* gaseous ZnH(SiH3), name: hydrido(silyl)zinc: PBE0-D3(BJ)//ωB97X-D3(BJ) (remark: not checked against measurements) ionisation energy (vertical) 9.45 eV, IE_ad 8.93 eV, adiabatic electron affinity 0.13 eV, vertical electron detachment energy of the anion 0.74 eV
* aluminium diboride in P6/mmm, no. 191: r2SCAN + Boltzmann transport (remark: this method missed its lab check) a-axis phonon-limited resistivity at 373 K 6.10 μΩ·cm, c-axis phonon-limited resistivity at 373 K 5.09 μΩ·cm, ρ_ph,avg at 373 K (average over directions) 5.72 μΩ·cm
* cadmium(II) selenide in P6_3mc, no. 186, 1/3[1-100](0001) slip, in the glide set: HSE06 on r2SCAN geometries (remark: not checked against measurements) unstable stacking fault energy γ_usf with relaxation only normal to the slip plane 562 mJ/m², GSFE at full slip (normal relaxation only) 5.2 mJ/m²
* bare Cu(111), reaction iPrOH → C3H7O* + H* (by C-H scission; iPrOH = isopropanol), 0.88 nm² cell, gas at 10 Pa: transition-state theory on r2SCAN+rVV10 (remark: this method missed its lab check on sticking probabilities; a structure isn't fully relaxed; assumes that the H is carried off; with estimated vibrations) log10 of the site-normalized net reaction rate in s⁻¹ at 150 °C, with competing channels neglected -5.4, log10 of the site-normalized net reaction rate in s⁻¹ at 250 °C, with competing channels neglected -4.2, log10 of the site-normalized net reaction rate in s⁻¹ at 350 °C, with competing channels neglected -3.4, log10 of the site-normalized net reaction rate in s⁻¹ at 450 °C, with competing channels neglected -2.8
* amorphous oxide with a metal composition of In:Ga:Zn = 4:2:3, H atom (of a hydroxyl; nearest O at 1.020 and 1.48 Å; its O has In at 2.14 Å (which has 6 O), In at 2.18 Å (6 O), In at 2.22 Å (6 O)) at interstitial H (charge -1; as a hydroxyl; nearest metals Zn at 2.4 Å, Zn at 2.6 Å, Ga at 2.7 Å, In at 2.8 Å and In at 2.8 Å): LAK on r2SCAN geometries (remark: such values missed their lab check, which had only other elements; a learned potential made the glass; metals trap two of the electrons, and in HSE06 such forms are almost never as stable as charge +1) ²H quadrupole coupling constant C_Q 0.142 MHz, electric field gradient asymmetry parameter 0.05
* the reaction Al(CH3CH(CH2)CH3)* + H* → Al* + CH3CH(CH3)CH3* on Al-terminated γ-TiAl(110): r2SCAN+rVV10//rev-vdW-DF2 (remark: this method puts whole depositions too far uphill; the slab's lower magnetic state isn't used) surface reaction energy ΔE, each adsorbate in its own cell 1.04 eV
* amorphous SiO2 surface bearing 4.1 OH groups per nm², reaction O-H* + Ti(NMe2)4 → O-Ti(NMe2)3* + HNMe2 (Ti(NMe2)4 = tetrakis(dimethylamido)titanium) at a full inhibitor layer of bis(dimethylamino)dimethylsilane (bound by SiMe2(NMe2)2 + H* → SiC4H12N* + C2H7N; 2.1 per nm²), 1.45 nm² cell: r2SCAN+rVV10 (remark: not checked against measurements; one patch of a glass that a learned potential made; the slab has a lower form) adsorbed-product state energy with respect to the isolated reactants -0.68 eV, net reaction energy with reactants and products at infinite separation -0.61 eV
* gaseous SnMe(OH)2⁺, singlet, cation of: dihydroxo(methyl)tin: ωB97X-D3(BJ) Sn-C internuclear distance 2.094 Å, center-to-ligand Sn-O separation 1.899 Å, narrowest C–Sn–O angle 121 deg, largest C–Sn–O bond angle 132 deg, O–Sn–O angle 107 deg
* diamond cubic elemental silicon in Fd-3m, no. 227, substitutional Rh, net spin 0 μB at charge +1 and 1 μB at charge 0: hybrid DFT (HSE06) (remark: from an extrapolated curve; such barriers missed their lab check, and real ones can be far lower) classical barrier for electron capture at charge state +1 (configuration-coordinate diagram) 0.26 eV
* Si-Si scission by H2O(l) (Si model cluster: SiH(SiH3)2-SiH3), 3 further explicit waters, in pure water, direct path with no adduct: DLPNO-CCSD(T)/CBS//B3LYP-D4 plus ωB97M-V/SMD solvation (remark: this method missed its lab check; in ωB97M-V/SMD it lies below a neighboring minimum, so is no barrier from that side) Gibbs free energy of TS2 (2 H transfers) relative to the separated reactants at 25 °C 143.8 kJ mol⁻¹
* elemental ruthenium in P6_3/mmc, no. 194, substitutional Te: RPBE + defect scattering theory Tr(Δρ_0)/(3c) (c → 0) 8.94 μΩ cm per at.%
* one Hf atom on free-standing nanoporous graphene with a H-terminated one-ring pore (6 C atoms removed, 6 rim atoms each bonded to one H): RPBE on r2SCAN+rVV10 geometries (remark: the same calculation in r2SCAN+rVV10 missed its lab check; a lower state that displaces an atom of the sheet isn't counted) binding strength at the deepest site, measured from the isolated atom (positive if bound) 1.54 eV, energy at the most stable site relative to an adatom on the pristine sheet -0.65 eV
* perovskite BaTiO3 supercell of 8 formula units with 1 Ti replaced by Y and another 1 by Ta, lowest arrangement found, stress-free, space group Cm, pseudocubic axes a ≤ b ≤ c: DFT (LDA) (remark: not checked against measurements) lattice parameter a 3.989 Å, cell length b 3.989 Å, c-axis length 4.083 Å, V per formula unit 64.96 Å³, mean angle subtended at a shared anion by adjacent octahedral cations 172.5 deg, maximum lattice angle deviation from 90° 0.2 deg
* amorphous Ta2O5 surface bearing 4.7 OH groups per nm², full inhibitor layer of (dimethylamino)trimethylsilane (bound by SiMe3(NMe2) + H* → SiC3H9* + C2H7N), 1.27 nm² cell, 3.9 molecules per nm²: optB88-vdW//r2SCAN+rVV10 (remark: r2SCAN+rVV10 missed its lab check on layers' densities and losses; one patch of a glass that a learned potential made; the slab has a lower form) average energy change of the reaction per molecule -1.10 eV, ΔE_rxn for re-adsorbing the most weakly bound molecule -0.85 eV
* amorphous oxide with a metal composition of In:Ga:Zn = 4:1:1, Ga atom (bonded to 5 O; 3.42 Å from the defect) at an O vacancy (charge +2; the missing O was bonded to 2 In and 2 Ga; nearest metals Ga at 2.2 Å, In at 2.3 Å, In at 2.5 Å, Ga at 2.8 Å and Zn at 3.3 Å): DFT (r2SCAN) (remark: not checked against measurements; a learned potential made the glass; includes a lasting rearrangement of the glass; without the cell's charged background, about 0.2 eV higher per unit of positive charge; with the core hole its sign may differ) Ga 1s BE shift (initial state only) vs. mean Ga BE of the defect-free film -0.19 eV, initial-state gallium 1s core-electron binding energy minus that of the same atom without the defect -0.33 eV
* isolated neutral V–Pt diatomic system, lowest electronic state found, relative to the separate atoms: scalar-relativistic CCSD(T) (remark: not checked against measurements; lacks spin-orbit coupling, which matters here) E_int at R = 1.6 Å 2.732 eV